Computed values

With r2SCAN, we obtain for a (110)-oriented B-O$_5$Ta$_2$ surface (9.1 Å film) a valence band maximum below the vacuum level of 6.86 eV.

Calculations on an atomically thin sheet of Ge$_2$MgO$_6$Sn (No. 146) (1 layer) with r2SCAN+SOC (remark: doubtful) yield a valence band maximum below the vacuum level of 6.20 eV.

With PBEsol, we obtain for a (100)-oriented AsMnO$_8$Y$_2$ surface (No. 119) (7.1 Å film) a valence band maximum below the vacuum level of 5.80 eV.

Calculations on a (110)-oriented C$_3$GeSi$_4$ surface (No. 26) (8.6 Å film) with LDA yield a valence band maximum below the vacuum level of 5.49 eV.

With LDA, we obtain for a (11-20)-oriented AlAs$_4$In$_3$ surface (No. 156) (6.3 Å film) a valence band maximum below the vacuum level of 5.38 eV.

Calculations on a (100)-oriented Cd$_2$SeTe surface (No. 129) (4.2 Å film) with r2SCAN yield a valence band maximum below the vacuum level of 4.96 eV.

With LDA, we obtain for a (100)-oriented Al$_4$As$_3$GaP$_2$ surface (No. 119) (7.9 Å film) a valence band maximum below the vacuum level of 5.59 eV.

With MS-B86bl, we obtain for a slab cut parallel to the (100) plane of CrNa$_3$O$_4$ (about 10 Å thick (on the ordered crystal's own axes), with Se for the outermost O) a valence band maximum below the vacuum level of 4.82 eV.

Calculations on a (11-20)-oriented beta-CoHO$_2$ surface (11.4 Å film) with r2SCAN yield a valence band maximum below the vacuum level of 5.29 eV.

Calculations on an atomically thin sheet of Bi$_2$Sb$_2$Sc$_2$Te$_9$ with r2SCAN yield a valence band maximum below the vacuum level of 5.33 eV.

With r2SCAN, we obtain for a (110)-oriented BeCd$_2$O$_3$ surface (No. 36) (5.0 Å film) a valence band maximum below the vacuum level of 5.56 eV.

Calculations on the (001) surface of ScGa2AlO6 (C2/c) (10.3 Å film) with r2SCAN+rVV10 yield a valence band maximum below the vacuum level of 6.81 eV.

With HSE06, we obtain for a (11-20) film of MgCd2HgTe4 (about 9 Å thick) a valence band maximum below the vacuum level of 5.76 eV.

With LDA, we obtain for the (110) surface of Sr4CaTe5 (I4/mmm) (9.8 Å film) a valence band maximum below the vacuum level of 4.56 eV.

Calculations on a (010)-oriented Cu$_2$GeHgSTe$_3$ surface (No. 8) (8.5 Å film) with PBEsol yield a valence band maximum below the vacuum level of 4.86 eV.

With HSE06, we obtain for a neutral As vacancy (site 3 of 4) in a sheet of SiAs2 (48-atom cell) a valence band maximum below the vacuum level of 5.64 eV.